Calculated properties

We ran DFT (PBEsol) on ordered In0.2Al0.8Sb in No. 44 (+3% biaxial strain in the (001) plane) and found that its softest optical mode frequency at q = 0 (negative if unstable) is 43.81 cm^-1.
We ran HSE06 hybrid DFT on TiRhAl2 in I4/mmm (at 4.5 GPa) and found that its softest optical mode frequency at q = 0 (negative if unstable) is -304.4 cm^-1.
When RuZn2 in P4/mmm is calculated with HSE06 hybrid DFT, the softest optical mode frequency at q = 0 (negative if unstable) is 91.82 cm^-1.
When Nb8Hf in I4/mmm is calculated with r2SCAN meta-GGA, the softest optical mode frequency at q = 0 (negative if unstable) is 87.74 cm^-1.
When Ru2Pt in No. 187 is calculated with PET-OMat-S (machine-learned potential), the softest optical mode frequency at q = 0 (negative if unstable) is 63.36 cm^-1.
We ran EAM (force field) on Zr6PtAg in No. 200 and found that its softest optical mode frequency at q = 0 (negative if unstable) is 52.48 cm^-1.
We ran r2SCAN+D3(BJ) on ordered Zr1.5Ti1.5Te2 in No. 38 and found that its softest optical mode frequency at q = 0 (negative if unstable) is 64.54 cm^-1.
When Sr2CdP2 in No. 156 is calculated with r2SCAN meta-GGA, the softest optical mode frequency at q = 0 (negative if unstable) is 64.29 cm^-1.
We ran DFT (PBEsol) on B5N4P in No. 44 and found that its softest optical mode frequency at q = 0 (negative if unstable) is 297.1 cm^-1.
We ran r2SCAN meta-GGA on Pb3Ge7 in No. 160 and found that its softest optical mode frequency at q = 0 (negative if unstable) is 15.74 cm^-1.
When AlSiCN in No. 156 is calculated with DFT (PBEsol), the softest optical mode frequency at q = 0 (negative if unstable) is 242.2 cm^-1, the lattice thermal conductivity at 300 K, averaged over x, y and z is 288.4 W/mK, the lattice thermal conductivity perpendicular to the c axis at 300 K is 321.1 W/mK, the phonon thermal conductivity along the c-axis at 300 K is 222.9 W/mK and the average κL at 300 K (isotopically pure) is 297.4 W/mK.
We ran r2SCAN meta-GGA on Cs2SiCl5Br in No. 107 and found that its softest optical mode frequency at q = 0 (negative if unstable) is 50.31 cm^-1, its ε∞ (isotropic average) is 2.713, its static refractive index n(0) averaged over directions is 1.647 and its refractive index difference ne − no is 0.014.
We ran DFT (PBEsol) on CaNi2LiZn2 in No. 164 and found that its softest optical mode frequency at q = 0 (negative if unstable) is 56.51 cm^-1.
We ran PET-OMAD-S (machine-learned potential) on Sr2Ir2GaGe in No. 99 and found that its softest optical mode frequency at q = 0 (negative if unstable) is 96.00 cm^-1.
We ran SevenNet-0 (machine-learned potential) on CsKAs2O4 in No. 5 and found that its softest optical mode frequency at q = 0 (negative if unstable) is 41.32 cm^-1.
We ran r2SCAN meta-GGA on ordered Ga2Te1.5Se1.5 in No. 1 (at 6 GPa) and found that its softest optical mode frequency at q = 0 (negative if unstable) is 44.71 cm^-1, its ε∞ (isotropic average) is 9.024 and its static refractive index n(0) averaged over directions is 3.004.
When Cs3NaMoWO8 in No. 156 (+1% biaxial strain in the (0001) plane, other dimensions held) is calculated with r2SCAN meta-GGA, the softest optical mode frequency at q = 0 (negative if unstable) is 29.32 cm^-1, the ε∞ (isotropic average) is 2.688, the static refractive index n(0) averaged over directions is 1.639 and the refractive index difference ne − no is 0.033.
When MgAu2SiSe4 in No. 121 is calculated with r2SCAN meta-GGA, the softest optical mode frequency at q = 0 (negative if unstable) is -39.41 cm^-1.
We ran DFT (PBEsol) on Sn2Zn2Se3Te in No. 8 and found that its softest optical mode frequency at q = 0 (negative if unstable) is 37.75 cm^-1.
When CdSnPAs in I212121 (+2% biaxial strain in the (100) plane) is calculated with N12, the softest optical mode frequency at q = 0 (negative if unstable) is 56.03 cm^-1.
When ScAgSiSn in No. 47 is calculated with PET-OMat-S (machine-learned potential), the softest optical mode frequency at q = 0 (negative if unstable) is 38.93 cm^-1.
When AlSb in P63/mmc (+1% biaxial strain in the (0001) plane) is calculated with HSE06 hybrid DFT, the softest optical mode frequency at q = 0 (negative if unstable) is 107.3 cm^-1.
When CsTlO2 in R-3m (-2.25% biaxial strain in the (0001) plane, other dimensions held) is calculated with r2SCAN+D3(BJ)-ATM, the softest optical mode frequency at q = 0 (negative if unstable) is 56.54 cm^-1, the ε∞ (isotropic average) is 4.995 and the static refractive index n(0) averaged over directions is 2.235.
We ran HSE06 hybrid DFT on AgCuF6 in No. 148 (+1.2% biaxial strain in the (11-20) plane) and found that its softest optical mode frequency at q = 0 (negative if unstable) is 110.1 cm^-1.